[r2SCAN on HSE06 geometries] wurtzite GaN, W_Ga, charge +1, spin 1, about C3v symmetry, nucleus: Ga with 4 N at 1.93 to 1.99 Å, 3.16 Å from the atom with the most spin, mean of 3 alike (remark: the isotropic part lacks core polarization; in a test radical the isotropic part was over 25% off the all-electron value): isotropic hyperfine parameter a(⁶⁹Ga) = 75.4 MHz, dipolar hyperfine coupling T(⁶⁹Ga) (A∥ = A_iso + 2T) = 2.86 MHz